Calculations on orthorhombic Y3Pt5 in Cmcm with r2SCAN yield a free-carrier plasma energy without interband screening of 3.46 eV, a minimum unscreened plasma energy over polarizations of 3.32 eV, a lowest volume plasmon energy E_p of 12.41 eV, a −Re(ε)/Im(ε) at a wavelength of 633 nm of 0.03, a solar absorptance of an opaque sample of 42 % and a visible light transmittance of a 10 nm film of 21 %.
With r2SCAN+rVV10, we obtain for Sr2Ag4BiSb3 in P-4m2 an ε_2 at 3 eV excluding the intraband (Drude) term of 16 and an ε_2 at 5 eV excluding the intraband (Drude) term of 6.0.
Calculations on monoclinic Rb2Y2USe6 in C2/m with r2SCAN+rVV10 yield an atomic volume of 32.8 Å³ per atom.
Calculations on SrAuZnGa2 in I-4m2 with r2SCAN yield a Re(ε) at 633 nm of -3.9 and an absorptive part ε_2 of the complex permittivity for 633 nm light of 15.